DFT results

rev-vdW-DF2 predicts that a (10-11)-oriented hexagonal WAl₅ surface (#182) (outer planes as cut: W/Al/Al/Al at depths of 0.0/0.3/0.6/1.0 Å) (remark: not checked against measurements) has a WF of 4.35 eV.
r2SCAN-D4//ωB97X-D3(BJ) gives Cl atom elimination from GeCl(OH)₂ upon gas-phase electron capture to leave the Ge(OH)₂⁻ anion (remark: not checked against measurements) a minimum energy thermochemically required for the reaction at 0 K of 1.89 eV.